Relaxed structures from a DFT study of interstitial C near the interface of nitrided SiO2 on 4H-SiC(11-20)

They can include metastable forms and reference structures, such as a clean host or a free molecule. Learned potentials proposed many of the starting structures, and made any amorphous part.

A periodic cell (C69H4N12O60Si107, charge +1, net moment 1 μB), relaxed in r2SCAN:
252
Lattice="10.6618 0 0 0 10.0772 0 0.2082 1.0451 27.3764" pbc="T T T"
H 1.474 5.148 0.088
C 2.61 2.194 0.478
Si 2.599 0.203 0.569
Si 0.846 2.966 0.596
Si 7.981 0.455 0.707
Si 9.899 5.444 0.749
Si 6.182 7.859 0.722
C 6.274 9.733 0.681
Si 6.222 2.91 0.776
Si 4.571 5.353 0.793
Si 0.915 7.885 0.764
N 0.97 9.641 0.825
N 7.803 2.208 0.906
N 6.189 4.664 0.899
N 0.991 4.774 0.919
N 4.596 7.1 0.915
N 9.973 7.179 0.882
Si 0.043 0.289 2.148
C 10.656 2.204 2.077
C 3.583 9.732 2.115
C 8.931 9.761 2.145
Si 5.345 0.317 2.183
C 5.292 2.202 2.224
Si 3.527 2.808 2.194
Si 8.852 2.823 2.177
C 3.588 4.705 2.25
C 8.919 4.717 2.166
Si 7.136 5.345 2.212
C 1.854 7.235 2.239
C 7.179 7.227 2.171
Si 3.63 7.83 2.217
Si 8.945 7.862 2.19
Si 1.882 5.385 2.352
Si 2.689 0.279 3.707
Si 8.035 0.3 3.733
C 2.654 2.178 3.713
C 8.024 2.203 3.745
Si 0.888 2.807 3.718
C 9.806 7.246 3.748
Si 6.273 7.858 3.746
C 6.253 9.749 3.716
C 0.903 9.76 3.724
Si 6.228 2.818 3.759
C 0.904 4.7 3.763
C 6.271 4.712 3.765
Si 4.494 5.334 3.789
Si 9.792 5.35 3.763
C 4.492 7.236 3.769
Si 0.926 7.871 3.77
Si 5.362 0.292 5.27
Si 10.687 0.296 5.281
C 5.346 2.187 5.28
C 10.675 2.189 5.256
Si 3.568 2.806 5.277
Si 8.901 2.814 5.292
C 3.579 4.696 5.294
C 8.913 4.704 5.284
Si 1.803 5.331 5.314
Si 7.141 5.337 5.304
C 1.812 7.228 5.288
C 7.148 7.23 5.279
Si 3.592 7.854 5.298
Si 8.919 7.857 5.295
C 3.58 9.742 5.255
C 8.913 9.743 5.271
Si 2.69 0.289 6.814
Si 8.022 0.291 6.821
C 2.683 2.182 6.81
C 8.015 2.185 6.821
Si 0.908 2.805 6.816
Si 6.238 2.809 6.825
C 0.912 4.693 6.827
C 6.245 4.698 6.826
Si 4.47 5.327 6.838
Si 9.801 5.33 6.832
C 4.475 7.223 6.826
C 9.807 7.223 6.819
Si 0.919 7.849 6.83
Si 6.251 7.849 6.821
C 0.915 9.737 6.816
C 6.245 9.736 6.804
C 5.349 2.18 8.347
C 10.682 2.176 8.348
C 7.142 7.218 8.344
Si 5.356 10.364 8.348
Si 3.573 2.802 8.365
Si 8.905 2.801 8.369
C 3.577 4.691 8.36
C 8.909 4.69 8.356
Si 1.802 5.322 8.369
Si 7.135 5.325 8.366
C 1.81 7.217 8.351
Si 3.585 7.844 8.368
Si 8.917 7.842 8.361
C 3.579 9.733 8.35
C 8.913 9.73 8.351
Si 10.689 10.36 8.37
C 2.681 2.173 9.903
C 8.013 2.173 9.902
Si 0.903 2.792 9.901
Si 6.236 2.801 9.89
C 0.909 4.681 9.893
C 6.244 4.689 9.892
Si 4.47 5.32 9.9
Si 9.795 5.313 9.901
C 4.481 7.216 9.896
C 9.811 7.208 9.884
Si 0.926 7.833 9.894
Si 6.258 7.839 9.887
C 0.917 9.723 9.913
C 6.249 9.726 9.871
Si 2.693 10.355 9.906
Si 8.026 10.356 9.899
C 5.352 2.18 11.414
C 10.675 2.161 11.432
C 3.59 4.689 11.429
C 8.895 4.673 11.435
Si 1.806 5.3 11.429
Si 7.123 5.319 11.436
C 1.821 7.207 11.409
C 7.151 7.215 11.409
Si 3.602 7.832 11.445
Si 8.937 7.833 11.426
C 3.583 9.729 11.445
C 8.912 9.724 11.434
Si 5.37 10.356 11.408
Si 3.563 2.797 11.452
Si 8.891 2.778 11.459
Si 10.689 10.341 11.472
Si 9.817 5.311 12.948
C 6.264 9.719 12.94
C 2.638 2.171 13.026
C 7.991 2.151 13.03
Si 0.863 2.749 13.007
Si 6.223 2.797 12.975
C 0.904 4.653 12.969
C 6.236 4.687 13.007
Si 4.452 5.317 12.994
C 4.525 7.2 12.999
C 9.86 7.199 12.954
Si 0.968 7.816 12.972
Si 6.29 7.824 12.972
Si 8.042 10.324 13.008
Si 2.676 10.364 12.999
C 0.922 9.704 13.065
N 5.198 2.163 14.248
N 1.987 7.129 14.234
N 10.547 2.026 14.316
N 3.464 4.647 14.306
N 7.292 7.158 14.27
N 8.983 9.601 14.344
Si 1.853 5.394 14.41
Si 8.906 7.837 14.44
Si 5.316 10.476 14.362
Si 8.963 2.788 14.528
Si 3.615 2.894 14.459
C 8.969 4.687 14.516
Si 7.214 5.397 14.458
Si 3.566 7.842 14.468
C 3.619 9.708 14.473
Si 10.576 10.349 14.556
H 3.111 10.063 15.38
O 6.316 10.105 15.561
O 0.885 5.168 15.722
O 9.607 7.114 15.747
H 8.379 2.297 15.795
O 6.451 4.913 15.798
Si 9.94 5.499 15.894
O 4.194 7.312 15.868
O 3.109 2.515 15.974
O 0.44 9.893 16.057
O 4.149 4.647 17.12
Si 6.386 9.972 17.138
Si 5.731 5.013 17.225
O 9.456 4.978 17.348
Si 3.326 3.287 17.401
Si 4.631 7.561 17.401
O 7.762 9.256 17.521
O 5.125 9.086 17.617
Si 0.529 9.935 17.693
O 6.434 1.365 17.757
O 5.828 6.531 17.757
O 0.376 1.4 18.122
O 1.897 3.541 18.082
O 6.396 3.953 18.242
O 1.957 9.411 18.252
O 3.392 7.279 18.397
O 4.218 2.442 18.47
O 10.076 9.076 18.515
Si 5.825 2.51 18.69
Si 9.823 4.961 18.919
Si 8.517 9.192 18.941
Si 0.936 2.619 19.001
O 0.357 6.037 19.162
Si 2.728 8.439 19.3
O 10.314 3.504 19.415
O 7.868 7.939 19.734
O 8.582 5.404 19.873
O 8.25 10.501 19.866
O 3.944 9.168 20.071
O 6.284 2.24 20.202
O 1.804 2.104 20.266
O 1.752 7.833 20.441
Si 0.616 6.715 20.611
Si 8.402 6.786 20.718
Si 7.192 1.091 20.896
O 9.877 7.325 21.163
O 6.153 10.026 21.407
Si 4.572 9.664 21.462
Si 2.386 1.769 21.716
O 1 5.544 21.676
O 3.749 0.927 21.804
O 7.441 6.537 21.992
O 8.05 1.801 22.069
O 1.203 0.959 22.492
O 9.695 3.912 22.544
O 2.757 3.097 22.579
O 4.368 8.514 22.585
O 7 4.089 22.822
Si 8.312 3.129 22.949
Si 10.835 5.009 22.956
Si 6.832 5.657 23.223
O 5.311 6.193 23.556
O 10.119 6.238 23.702
Si 5.004 7.783 23.869
Si 2.363 3.386 24.114
O 1.219 4.504 24.073
O 6.496 8.331 24.12
Si 1.109 10.83 24.087
O 8.541 2.647 24.491
O 2.006 9.57 24.522
O 10.248 10.659 24.535
O 7.707 5.75 24.604
O 1.739 2.063 24.816
O 3.596 3.853 25.043
Si 9.177 6.32 24.996
O 7.727 10.289 25.021
Si 8.941 1.249 25.183
O 8.959 7.914 25.244
O 4.073 8.172 25.175
Si 7.55 8.714 25.258
Si 2.911 9.139 25.779
C 9.96 5.56 26.529
Si 4 4.063 26.58
O 3.398 10.478 26.635
O 10.659 4.343 26.653
O 6.933 8.34 26.695
O 9.15 1.382 26.779
O 5.541 3.548 26.825
O 1.903 8.353 26.814
O 4.031 5.688 26.883
H 5.944 11.107 27.159

A periodic cell (C69H4N12O60Si107, charge -1, net moment 1 μB), relaxed in r2SCAN:
252
Lattice="10.6618 0 0 0 10.0772 0 0.2082 1.0451 27.3764" pbc="T T T"
Si 2.641 0.165 0.612
C 2.727 2.117 0.587
Si 7.997 0.403 0.726
Si 0.964 2.884 0.665
Si 10.001 5.346 0.725
Si 6.177 7.826 0.664
C 6.288 9.701 0.726
Si 6.237 2.827 0.8
Si 4.56 5.271 0.815
Si 0.955 7.829 0.805
N 7.838 2.148 0.933
N 0.948 4.626 0.91
N 4.617 7.022 0.928
N 1.015 9.598 0.866
N 6.117 4.537 0.978
N 10.059 7.132 0.957
C 0.043 2.117 2.149
Si 7.216 5.286 2.104
C 7.205 7.175 2.115
C 3.618 9.646 2.144
Si 0.075 0.232 2.175
Si 5.371 0.252 2.222
Si 3.584 2.737 2.224
Si 8.915 2.776 2.19
C 8.973 4.645 2.19
Si 3.656 7.741 2.228
Si 8.988 7.788 2.171
C 8.963 9.698 2.15
C 5.337 2.121 2.273
C 3.581 4.631 2.267
Si 1.841 5.265 2.254
C 1.895 7.146 2.256
Si 2.716 0.21 3.717
Si 8.07 0.242 3.731
C 2.689 2.109 3.746
Si 0.917 2.749 3.734
C 6.312 4.665 3.749
Si 6.31 7.784 3.716
C 6.291 9.677 3.741
C 8.064 2.139 3.765
Si 6.278 2.775 3.763
C 0.937 4.64 3.788
Si 4.524 5.264 3.773
Si 9.821 5.271 3.754
C 4.53 7.167 3.784
C 9.828 7.177 3.767
Si 0.955 7.785 3.766
C 0.936 9.679 3.752
Si 0.058 0.234 5.286
Si 5.398 0.234 5.271
C 0.048 2.127 5.29
C 5.384 2.131 5.296
Si 3.604 2.747 5.28
Si 8.938 2.757 5.295
C 3.614 4.636 5.306
C 8.943 4.643 5.303
Si 1.835 5.268 5.301
Si 7.171 5.276 5.281
C 1.847 7.166 5.305
C 7.181 7.171 5.278
Si 3.627 7.79 5.295
Si 8.952 7.794 5.289
C 3.616 9.68 5.274
C 8.945 9.683 5.284
C 2.716 2.129 6.83
C 8.046 2.132 6.839
Si 0.94 2.754 6.821
Si 6.27 2.76 6.823
C 0.946 4.642 6.841
C 6.278 4.648 6.833
Si 4.502 5.272 6.83
Si 9.833 5.276 6.826
C 4.508 7.169 6.84
C 9.839 7.171 6.833
Si 0.953 7.793 6.826
Si 6.284 7.794 6.807
C 0.948 9.682 6.834
C 6.278 9.683 6.818
Si 2.723 10.313 6.814
Si 8.054 10.316 6.816
Si 5.388 10.318 8.345
C 5.379 2.135 8.36
C 10.712 2.131 8.365
Si 3.604 2.757 8.365
Si 8.935 2.756 8.368
C 3.608 4.646 8.371
C 8.94 4.644 8.369
Si 1.833 5.276 8.364
Si 7.166 5.279 8.357
C 1.842 7.171 8.364
C 7.173 7.173 8.35
Si 3.617 7.797 8.366
Si 8.949 7.795 8.356
C 3.61 9.686 8.364
C 8.944 9.684 8.362
Si 10.72 10.315 8.369
C 2.709 2.134 9.916
C 8.04 2.134 9.913
Si 0.93 2.753 9.901
Si 6.264 2.763 9.888
C 0.939 4.642 9.903
C 6.273 4.651 9.899
Si 4.5 5.281 9.896
Si 9.824 5.274 9.898
C 4.512 7.178 9.909
C 9.841 7.17 9.894
Si 0.957 7.794 9.891
Si 6.288 7.8 9.88
C 0.946 9.683 9.924
C 6.277 9.688 9.879
Si 2.722 10.316 9.905
Si 8.054 10.318 9.894
C 5.378 2.148 11.422
C 10.701 2.13 11.441
C 8.923 4.641 11.443
C 3.619 4.658 11.436
Si 1.833 5.269 11.426
Si 7.15 5.287 11.431
C 1.85 7.176 11.418
C 7.178 7.183 11.415
Si 3.63 7.801 11.447
Si 8.965 7.8 11.421
C 8.938 9.692 11.439
Si 5.396 10.324 11.404
Si 8.917 2.746 11.457
Si 3.59 2.766 11.452
C 3.608 9.697 11.455
Si 10.715 10.309 11.468
Si 9.843 5.285 12.946
C 6.287 9.694 12.943
C 2.661 2.148 13.037
C 8.013 2.126 13.037
Si 0.886 2.725 13.004
Si 6.246 2.773 12.974
C 0.93 4.629 12.973
C 6.263 4.663 13.01
Si 4.48 5.293 12.993
C 4.552 7.175 13.018
C 9.888 7.172 12.956
Si 0.995 7.791 12.97
Si 6.317 7.799 12.969
Si 2.699 10.34 12.998
Si 8.063 10.299 13.002
C 0.946 9.679 13.071
N 2.013 7.111 14.242
N 10.568 2.01 14.318
N 5.217 2.147 14.253
N 3.49 4.631 14.31
N 7.32 7.141 14.272
N 9.003 9.58 14.34
Si 1.88 5.375 14.404
Si 8.933 7.819 14.431
Si 5.336 10.46 14.354
Si 8.985 2.768 14.528
Si 3.636 2.878 14.464
C 8.993 4.669 14.524
Si 7.238 5.38 14.453
Si 3.588 7.828 14.479
C 3.642 9.693 14.475
Si 10.59 10.334 14.546
H 3.136 10.049 15.383
O 6.338 10.112 15.559
O 0.914 5.155 15.72
O 9.638 7.107 15.743
H 8.408 2.281 15.8
O 6.457 4.922 15.793
Si 9.971 5.492 15.889
O 4.186 7.346 15.913
O 3.131 2.533 15.993
O 0.431 9.907 16.06
O 4.148 4.696 17.115
Si 6.413 10.042 17.138
Si 5.734 5.052 17.214
Si 3.322 3.338 17.407
O 9.505 5.001 17.355
Si 4.662 7.609 17.433
O 7.834 9.427 17.519
O 5.191 9.12 17.642
O 6.391 1.443 17.731
O 5.857 6.565 17.748
Si 0.539 9.985 17.688
O 0.422 1.455 18.107
O 1.893 3.604 18.081
O 6.393 4.007 18.244
O 1.965 9.416 18.186
O 4.202 2.515 18.499
O 3.459 7.347 18.476
O 10.097 9.168 18.562
Si 5.811 2.573 18.7
Si 9.842 5.007 18.932
Si 0.943 2.677 19.011
Si 8.534 9.308 18.965
O 0.388 6.057 19.218
Si 2.726 8.524 19.308
O 10.302 3.537 19.419
O 7.853 8.02 19.65
O 8.569 5.477 19.817
O 8.251 10.582 19.933
O 3.875 9.396 20.021
O 6.289 2.321 20.2
O 1.795 2.187 20.285
O 1.733 7.918 20.433
Si 8.363 6.865 20.648
Si 0.603 6.793 20.654
Si 7.183 1.197 20.95
O 9.831 7.404 21.116
Si 4.51 9.824 21.441
O 6.108 10.138 21.409
O 3.753 1.115 21.819
Si 2.337 1.876 21.765
O 0.981 5.69 21.78
O 7.312 6.644 21.834
O 8.02 1.968 22.099
O 1.185 0.987 22.481
O 4.175 8.623 22.465
O 2.614 3.212 22.638
O 9.622 4.134 22.585
O 6.92 4.235 22.796
Si 8.255 3.318 22.99
Si 10.778 5.197 23.074
Si 6.728 5.824 23.122
O 5.194 6.339 23.412
O 10.11 6.476 23.754
Si 4.841 7.909 23.756
O 6.277 8.597 23.918
Si 0.963 10.896 24.08
Si 2.247 3.461 24.2
O 1.134 4.619 24.186
O 7.608 6.058 24.434
O 10.061 10.809 24.377
O 8.496 2.861 24.531
O 1.818 9.639 24.581
O 1.573 2.128 24.816
Si 9.02 6.721 24.929
O 8.747 8.332 24.874
O 7.468 10.605 24.878
Si 8.8 1.391 25.138
O 3.527 3.797 25.109
O 3.922 8.23 25.06
Si 7.308 9.013 25.072
Si 2.815 9.187 25.773
O 6.657 8.606 26.473
Si 4.018 3.998 26.639
C 9.304 6.144 26.596
O 3.389 10.5 26.609
O 9.077 1.32 26.725
O 5.566 3.459 26.835
H 0.434 3.639 26.798
O 1.912 8.361 26.826
O 4.08 5.621 26.875
O 8.187 6.657 27.164
H 5.956 11.103 27.217

A periodic cell (C69H4N12O60Si107, charge -2), relaxed in r2SCAN:
252
Lattice="10.6618 0 0 0 10.0772 0 0.2082 1.0451 27.3764" pbc="T T T"
C 2.714 2.17 0.548
Si 2.657 0.236 0.589
Si 0.985 2.89 0.643
Si 7.985 0.41 0.727
Si 6.351 2.864 0.706
Si 9.967 5.403 0.686
Si 6.229 7.932 0.705
C 6.352 9.72 0.73
Si 4.634 5.342 0.795
Si 0.947 7.87 0.8
N 6.249 4.638 0.887
N 0.888 4.665 0.862
N 4.669 7.095 0.927
N 10.025 7.153 0.917
N 1.023 9.627 0.864
N 7.942 2.168 0.953
Si 5.427 0.28 2.125
Si 3.615 2.759 2.129
C 8.96 4.685 2.138
C 3.642 9.692 2.13
Si 0.098 0.264 2.176
C 0.07 2.151 2.164
C 5.387 2.172 2.203
Si 8.955 2.788 2.199
C 3.615 4.669 2.231
Si 1.853 5.295 2.193
Si 7.189 5.31 2.187
C 1.901 7.178 2.237
C 7.23 7.187 2.163
Si 3.678 7.798 2.202
Si 8.99 7.828 2.187
C 9.003 9.721 2.164
Si 2.757 0.248 3.695
Si 8.083 0.264 3.719
C 2.736 2.146 3.72
Si 0.959 2.77 3.715
Si 6.286 2.78 3.725
Si 9.848 5.305 3.719
Si 6.322 7.832 3.719
C 6.3 9.719 3.749
C 8.082 2.169 3.771
C 0.962 4.666 3.754
C 6.304 4.677 3.761
Si 4.516 5.295 3.755
C 4.539 7.199 3.777
C 9.858 7.204 3.763
Si 0.984 7.819 3.757
C 0.973 9.71 3.755
Si 0.083 0.259 5.275
Si 5.417 0.258 5.262
C 0.074 2.153 5.283
C 5.402 2.154 5.286
Si 3.624 2.77 5.255
Si 8.958 2.778 5.284
C 3.625 4.661 5.3
C 8.96 4.669 5.28
Si 1.85 5.292 5.278
Si 7.183 5.302 5.276
C 1.864 7.19 5.302
C 7.195 7.196 5.284
Si 3.643 7.82 5.284
Si 8.969 7.82 5.28
C 3.636 9.707 5.275
C 8.967 9.708 5.285
C 2.735 2.151 6.822
C 8.066 2.154 6.838
Si 0.959 2.773 6.809
Si 6.287 2.777 6.808
C 0.959 4.662 6.83
C 6.292 4.667 6.831
Si 4.514 5.294 6.819
Si 9.847 5.297 6.809
C 4.523 7.191 6.839
C 9.854 7.191 6.832
Si 0.969 7.814 6.818
Si 6.299 7.818 6.806
C 0.966 9.703 6.837
C 6.295 9.706 6.827
Si 2.742 10.335 6.804
Si 8.072 10.336 6.81
Si 5.403 10.335 8.344
C 0.066 2.148 8.365
C 5.395 2.152 8.358
Si 3.619 2.773 8.354
Si 8.95 2.772 8.362
C 3.621 4.663 8.368
C 8.953 4.661 8.363
Si 1.845 5.292 8.353
Si 7.178 5.296 8.352
C 1.855 7.187 8.364
C 7.186 7.19 8.356
Si 3.631 7.814 8.36
Si 8.962 7.812 8.351
C 3.624 9.704 8.366
C 8.959 9.701 8.366
Si 0.073 10.331 8.365
C 2.723 2.147 9.914
C 8.054 2.147 9.915
Si 0.943 2.765 9.898
Si 6.276 2.775 9.884
C 0.95 4.655 9.901
C 6.284 4.664 9.901
Si 4.509 5.293 9.892
Si 9.835 5.286 9.893
C 4.522 7.19 9.912
C 9.851 7.182 9.896
Si 0.968 7.807 9.888
Si 6.299 7.813 9.881
C 0.959 9.696 9.93
C 6.29 9.701 9.888
Si 2.735 10.328 9.902
Si 8.068 10.33 9.893
C 10.712 2.138 11.445
C 5.39 2.158 11.427
Si 3.6 2.774 11.448
C 3.627 4.667 11.438
C 8.932 4.65 11.446
Si 1.841 5.277 11.425
Si 7.158 5.295 11.432
C 1.858 7.185 11.421
C 7.186 7.192 11.421
Si 3.64 7.809 11.446
Si 8.974 7.809 11.421
C 8.948 9.701 11.446
Si 5.407 10.333 11.409
Si 8.927 2.756 11.457
C 3.619 9.706 11.46
Si 10.726 10.318 11.473
C 8.024 2.132 13.043
C 2.671 2.15 13.035
Si 0.895 2.727 13.008
Si 6.254 2.776 12.98
C 0.935 4.632 12.978
C 6.269 4.667 13.018
Si 4.485 5.296 12.994
Si 9.847 5.29 12.951
C 4.559 7.179 13.023
C 9.893 7.178 12.961
Si 1 7.796 12.97
Si 6.325 7.805 12.974
C 6.299 9.7 12.955
Si 2.709 10.342 13.001
Si 8.076 10.305 13.007
C 0.954 9.684 13.086
N 2.013 7.11 14.242
N 10.58 2.011 14.331
N 5.228 2.143 14.267
N 3.494 4.63 14.313
N 7.327 7.144 14.28
Si 1.882 5.375 14.409
Si 8.94 7.822 14.435
N 9.01 9.585 14.354
Si 5.347 10.454 14.37
Si 8.994 2.771 14.534
Si 3.641 2.876 14.461
C 8.995 4.674 14.538
Si 7.238 5.385 14.463
Si 3.588 7.825 14.48
C 3.648 9.69 14.482
Si 10.6 10.334 14.571
H 3.141 10.048 15.388
O 6.32 10.066 15.591
O 0.915 5.159 15.729
O 9.646 7.113 15.749
H 8.415 2.281 15.805
O 6.443 4.943 15.806
Si 9.972 5.499 15.906
O 4.153 7.316 15.919
O 3.112 2.519 15.98
O 0.421 9.901 16.1
O 4.117 4.668 17.12
Si 5.702 5.035 17.221
Si 6.348 9.976 17.174
Si 3.288 3.308 17.403
O 9.495 5.029 17.376
Si 4.587 7.573 17.452
O 5.076 9.101 17.648
O 7.711 9.275 17.608
O 6.371 1.385 17.75
Si 0.49 9.939 17.74
O 5.795 6.544 17.78
O 1.852 3.557 18.071
O 0.383 1.405 18.175
O 6.364 3.965 18.225
O 1.894 9.358 18.291
O 4.173 2.475 18.482
O 3.375 7.284 18.478
O 10.019 9.112 18.568
Si 5.781 2.533 18.695
Si 0.905 2.657 19.038
Si 9.789 4.997 18.967
Si 8.469 9.234 19.032
O 0.351 6.013 19.297
O 10.248 3.512 19.41
Si 2.672 8.433 19.378
O 8.511 5.472 19.839
O 7.829 7.993 19.833
O 8.218 10.567 19.926
O 3.854 9.244 20.101
O 6.244 2.287 20.197
O 1.768 2.222 20.321
O 1.71 7.814 20.525
Si 0.57 6.7 20.756
Si 8.323 6.79 20.797
Si 7.136 1.157 20.946
O 9.809 7.307 21.25
O 6.095 10.073 21.389
Si 4.501 9.768 21.486
O 3.764 1.094 21.754
Si 2.356 1.872 21.784
O 0.916 5.572 21.869
O 7.341 6.529 22.027
O 7.936 1.913 22.116
O 9.324 4.232 22.426
O 1.231 0.938 22.488
O 4.239 8.643 22.601
O 2.661 3.184 22.676
O 6.778 4.154 22.91
Si 8.127 3.267 23.002
Si 10.59 5.038 23.062
Si 6.708 5.719 23.347
O 5.214 6.344 23.547
Si 4.913 7.911 23.886
O 0.649 4.013 24.031
O 10.19 6.289 23.978
O 6.376 8.534 24.075
Si 1.064 10.791 24.095
Si 2.104 3.373 24.203
O 10.167 10.804 24.428
O 8.541 2.809 24.499
O 1.862 9.479 24.542
O 7.697 5.936 24.616
O 1.839 1.919 24.845
O 7.603 10.518 24.927
O 8.88 8.23 24.971
Si 9.082 6.633 25.099
Si 8.89 1.375 25.178
O 2.97 4.244 25.174
O 4.007 8.237 25.181
Si 7.445 8.945 25.199
O 5.51 4.267 25.384
Si 2.836 9.165 25.812
H 5.794 2.324 26.31
Si 4.103 4.218 26.361
C 5.718 3.383 26.55
O 9.534 6.153 26.578
O 6.982 8.417 26.641
O 3.365 10.491 26.616
O 9.153 1.351 26.757
H 0.386 3.639 26.817
O 1.883 8.354 26.832
O 4.067 5.785 26.897
